TiPdNiAl (space group P-6m2), +1% biaxial strain in the (10-10) plane
functional: r2SCAN
remark: doubtful: the differences between the cells may be largely numerical noise or rounding
electronic DOS in a window of about ±0.2 eV centered on the Fermi energy: 0.690 states/eV per atom

tetragonal Sc4CoAg3 (space group P4/mmm), +2.4% [001] uniaxial strain
functional: PBEsol
electronic DOS in a window of about ±0.2 eV centered on the Fermi energy: 0.874 states/eV per atom
electron spin polarization in an energy window around EF: -2.76 %
largest atomic spin magnetic moment: 0.625 μ_B
magnetocrystalline anisotropy energy (MAE, easy axis positive): -0.003 meV per atom
E_MCA/V (easy axis positive): -0.028 MJ/m³
orbital moment m_orb of the most strongly magnetic element: 0.037 μ_B

Cu5Zn4Ga (space group P4/mmm)
functional: r2SCAN+SOC
electronic DOS in a window of about ±0.2 eV centered on the Fermi energy: 0.224 states/eV per atom

tetragonal BaZnSb2 (space group I4/mmm), using the BaZnBi2 cell parameters
functional: vdW-DF2
electronic DOS in a window of about ±0.2 eV centered on the Fermi energy: 0.214 states/eV per atom

hexagonal ScGa2 (space group P6/mmm)
functional: HSE06
electronic DOS in a window of about ±0.2 eV centered on the Fermi energy: 0.289 states/eV per atom
average Fermi velocity: 7.881 10⁵ m/s

monoclinic NbWMoSe6 (space group Cm), -3% equibiaxial strain in (010), other strain components zero
functional: rVV10
electronic DOS in a window of about ±0.2 eV centered on the Fermi energy: 0.444 states/eV per atom
strain energy per atom: 16.66 meV per atom
average in-plane stress (σxx + σyy)/2 (tensile > 0): -4.486 GPa

PbOsF6 (space group R-3)
functional: WC
electronic DOS in a window of about ±0.2 eV centered on the Fermi energy: 0.878 states/eV per atom
electron spin polarization in an energy window around EF: -100 %
largest atomic spin magnetic moment: 1.440 μ_B

cubic tellurium (space group Pm-3m)
functional: GW (G0W0@PBEsol)
electronic DOS in a window of about ±0.2 eV centered on the Fermi energy: 0.549 states/eV per atom
average Fermi velocity: 16.01 10⁵ m/s

tetragonal W2Mo5 (space group I4/mmm)
functional: HSE12s
electronic DOS in a window of about ±0.2 eV centered on the Fermi energy: 0.418 states/eV per atom

tetragonal BaAg2As2 (space group I4/mmm)
functional: PBEsol
electronic DOS in a window of about ±0.2 eV centered on the Fermi energy: 0.401 states/eV per atom

rhombohedral TcAuF6 (space group R-3)
functional: WC
remark: doubtful: the average over energy may be far from the value at the Fermi level itself, and can even change the other way
electronic DOS in a window of about ±0.2 eV centered on the Fermi energy: 1.452 states/eV per atom

Hf5MoCo4 (space group P4/mmm), +3% shear strain between [100] and [001]
functional: v2-sregTM
electronic DOS in a window of about ±0.2 eV centered on the Fermi energy: 0.660 states/eV per atom
electron spin polarization in an energy window around EF: 35.55 %
largest atomic spin magnetic moment: 1.214 μ_B

tetragonal MgIr2Ga2 (space group P4/mbm), under 1.5 GPa pressure
functional: r2SCAN
electronic DOS in a window of about ±0.2 eV centered on the Fermi energy: 0.234 states/eV per atom

monoclinic TiWNiAl5 (space group P2), +1.5% [010] uniaxial strain
functional: r2SCAN
electronic DOS in a window of about ±0.2 eV centered on the Fermi energy: 0.576 states/eV per atom
strain energy per atom: 2.886 meV per atom
applied uniaxial stress (σ > 0 for tension): 4.232 GPa

cubic FeCu2Ga (space group Fm-3m), under 6 GPa pressure
functional: BLYP
electronic DOS in a window of about ±0.2 eV centered on the Fermi energy: 0.987 states/eV per atom
average Fermi velocity: 2.799 10⁵ m/s
electron spin polarization in an energy window around EF: -71.12 %
largest atomic spin magnetic moment: 2.741 μ_B

rhombohedral RuCu3Al3 (space group R3m), [11-20] axis strained by +2%, remaining dimensions unchanged
functional: HISS
electronic DOS in a window of about ±0.2 eV centered on the Fermi energy: 0.333 states/eV per atom
strain energy per atom: 3.673 meV per atom
applied uniaxial stress (σ > 0 for tension): 3.950 GPa

trigonal Ti3S3Se2Te (space group P3m1)
functional: optPBE-vdW
electronic DOS in a window of about ±0.2 eV centered on the Fermi energy: 0.674 states/eV per atom

trigonal Ru6PtNi2 (space group P-3m1), under 6 GPa pressure
functional: r2SCAN
electronic DOS in a window of about ±0.2 eV centered on the Fermi energy: 1.200 states/eV per atom

Ta5Re3 (space group P4/mmm)
functional: PBEsol
electronic DOS in a window of about ±0.2 eV centered on the Fermi energy: 0.326 states/eV per atom
shear modulus (VRH average): 137.4 GPa
Hill Young's modulus EH: 353.4 GPa
c11: 482.6 GPa
c12: 171.4 GPa
c13: 183.3 GPa

monoclinic Rh6PdCu (space group C2/m)
functional: HSE06
electronic DOS in a window of about ±0.2 eV centered on the Fermi energy: 0.919 states/eV per atom

trigonal Ge2Si5C (space group P3m1), under 6 GPa pressure
functional: GFN1-xTB (tight binding)
electronic DOS in a window of about ±0.2 eV centered on the Fermi energy: 0.090 states/eV per atom

Sn2GeSi (space group R-3m)
functional: HSE06
electronic DOS in a window of about ±0.2 eV centered on the Fermi energy: 0.082 states/eV per atom

tetragonal Zr2CoAu3 (space group P4mm), using the Zr2PdAu3 cell parameters
functional: mBEEF
electronic DOS in a window of about ±0.2 eV centered on the Fermi energy: 0.414 states/eV per atom
electron spin polarization in an energy window around EF: -19.43 %
largest atomic spin magnetic moment: 1.431 μ_B

orthorhombic Os2Fe4GaSn (space group Amm2), ε_biax = -2.4% in the (010) plane
functional: LAK
electronic DOS in a window of about ±0.2 eV centered on the Fermi energy: 0.438 states/eV per atom
electron spin polarization in an energy window around EF: -19.21 %
largest atomic spin magnetic moment: 2.868 μ_B

monoclinic FeCo2Pt4Ni (space group P2/m), ε_biax = -1% in the (100) plane
functional: N12
electronic DOS in a window of about ±0.2 eV centered on the Fermi energy: 1.159 states/eV per atom
electron spin polarization in an energy window around EF: -57.73 %
largest atomic spin magnetic moment: 2.744 μ_B

orthorhombic Ti2NbVSi4 (space group Pmmm), -4.5% equibiaxial strain in (010), other strain components zero
functional: r2SCAN
electronic DOS in a window of about ±0.2 eV centered on the Fermi energy: 0.422 states/eV per atom
strain energy per atom: 92.76 meV per atom
average in-plane stress (σxx + σyy)/2 (tensile > 0): -25.61 GPa

NbW2Al6 (space group C222), at 6 GPa
functional: PBEsol+SOC
electronic DOS in a window of about ±0.2 eV centered on the Fermi energy: 0.730 states/eV per atom

NbPt (space group Pm-3m)
functional: r2SCAN-L
electronic DOS in a window of about ±0.2 eV centered on the Fermi energy: 1.559 states/eV per atom
average Fermi velocity: 4.244 10⁵ m/s
E − E(Pmma): 347.8 meV per atom

tetragonal Ga3AsBi2 (space group P4/mmm), using the Ga3PBi2 cell parameters
functional: N12
electronic DOS in a window of about ±0.2 eV centered on the Fermi energy: 0.451 states/eV per atom

Mg2Sc2Cu (space group I4/mmm)
functional: LDA
electronic DOS in a window of about ±0.2 eV centered on the Fermi energy: 0.892 states/eV per atom
shear modulus (VRH average): 28.75 GPa
Hill Young's modulus EH: 74.44 GPa
c11: 105.0 GPa
c12: 40.33 GPa
c13: 54.62 GPa

CsCl-type TiCu
functional: PBEsol
remark: doubtful
electronic DOS in a window of about ±0.2 eV centered on the Fermi energy: 0.946 states/eV per atom

1T-TaTe2 (space group P-3m1)
functional: SCAN
electronic DOS in a window of about ±0.2 eV centered on the Fermi energy: 0.591 states/eV per atom
average Fermi velocity: 5.088 10⁵ m/s